DFT results

bixbyite In2O3 in Ia-3, S on O's site, charge +1, spin 1/2, about C1 symmetry, nucleus: In with 5 O at 2.09 to 2.22 Å and 1 S at 2.81 Å, 2.81 Å from the atom with the most spin by HSE06 (remark: this charge is never the stable one) -> quadrupole coupling eQVzz/h of ¹¹⁵In -129 MHz, field-gradient asymmetry η 0.89, net spin on the atom (in its Voronoi cell) 0.018 electrons, net s spin on the atom (in its PAW sphere) -0.002 electrons, net p spin on the atom (in its PAW sphere) 0.002 electrons, net d spin on the atom (in its PAW sphere) 0.006 electrons